HfZrN (space group Pmn21), (011) surface by RPBE (remark: on the Zr side of (011), next to Zr) -> N₂ dissociation TS energy (RPBE) -1.061 eV
Hf2MoTl (space group Fm-3m) by r²SCAN -> ρ_calc 13.70 g cm⁻³, energy relative to competing phases 173 meV/atom, density of states at the Fermi level 0.49 per eV per atom